Formula, Symmetry, System, Functional, Result
Y2Co2Zn, P4/mbm, "Cd substituting for Zn, 1 in 6", r2SCAN, spin polarization near the Fermi level -34.45 %
SnGe3Se3Te, R3m, "(11-20) surface plane, 10.1 Å film", BEEF-vdW, ionization potential 5.0 eV